LaBa5O6 (001) (#12), half a plane of Ba termination above 3 O / DFT (r2SCAN) / work function: 2.72 eV
Ti2Sr2Sb2OF2 (#139) / DFT (r2SCAN) / theoretical band gap: 0.00 eV